crystal	symmetry	system	method	remark	result
1T-PtSe2	P-3m1	Zr atom occupying a Pt lattice site, on 1 of 9 sublattice sites	rev-vdW-DF2	-	density of states N(E) averaged over approximately EF ± 0.4 eV 0.260 states/eV per atom
TiCrAlC	P-6m2	neutral Al antisite on the Cr site, cell size N_atoms = 32	r2SCAN	doubtful	density of states N(E) averaged over approximately EF ± 0.4 eV 0.406 states/eV per atom; spin polarisation near the Fermi level 5.04 %; total spin moment ms of the cell 5.751 Bohr magnetons; maximum spin magnetic moment on a single atom 1.713 Bohr magnetons
Mg7InSn2	I4/mmm	-	r2SCAN	-	density of states N(E) averaged over approximately EF ± 0.4 eV 0.216 states/eV per atom
AgTaS3	Cmcm	-	MS-PBEl	-	density of states N(E) averaged over approximately EF ± 0.4 eV 0.050 states/eV per atom
TaNb2WSe8	Imm2	-	rVV10	doubtful: the cell's symmetry or starting geometry may have kept it from a lower structure	density of states N(E) averaged over approximately EF ± 0.4 eV 0.631 states/eV per atom
Sr2Cu3InSn4	P-4m2	-	HSE06	-	density of states N(E) averaged over approximately EF ± 0.4 eV 0.275 states/eV per atom
YPt2B2C	I4/mmm	N atom occupying a C lattice site, 20% N-doped	MS0	-	density of states N(E) averaged over approximately EF ± 0.4 eV 0.267 states/eV per atom
SrPdRhGe2	P4/nmm	neutral N in an interstitial position, cell size N_atoms = 30	HSEsol	-	density of states N(E) averaged over approximately EF ± 0.4 eV 0.294 states/eV per atom
enargite Cu3AsS4	-	-	PBEsol	-	density of states N(E) averaged over approximately EF ± 0.4 eV 0.212 states/eV per atom
In2BPAs2	Imm2	neutral missing B atom, cell size N_atoms = 30	PBEsol	-	density of states N(E) averaged over approximately EF ± 0.4 eV 0.307 states/eV per atom
Hf3TaS2Te3Se3	Pm	-	OFR2	-	density of states N(E) averaged over approximately EF ± 0.4 eV 0.359 states/eV per atom
Bi2Sb2Ga2Te9	C2/m	-	SOGGA	doubtful: the average over energy may be far from the value at the Fermi level itself, and can even change the other way	density of states N(E) averaged over approximately EF ± 0.4 eV 0.322 states/eV per atom
NiAs-type TiS	-	Se atom occupying a S lattice site, 6.25% Se-doped	r2SCAN+SOC	-	density of states N(E) averaged over approximately EF ± 0.4 eV 0.616 states/eV per atom
Rh	-	substitutional vanadium dopant, 6.25% V-doped	PBEsol	-	density of states N(E) averaged over approximately EF ± 0.4 eV 1.242 states/eV per atom
Co3Ni8	C2/m	Zn atom occupying a Co lattice site (next to 4 Co and 8 Ni), 11.1% Zn-doped	PBEsol	-	density of states N(E) averaged over approximately EF ± 0.4 eV 1.258 states/eV per atom; spin polarisation near the Fermi level -66.74 %; total spin moment ms of the cell 28.01 Bohr magnetons; maximum spin magnetic moment on a single atom 1.734 Bohr magnetons
La2Ni3PtGe4	P-4m2	-	r2SCAN+rVV10	-	density of states N(E) averaged over approximately EF ± 0.4 eV 0.577 states/eV per atom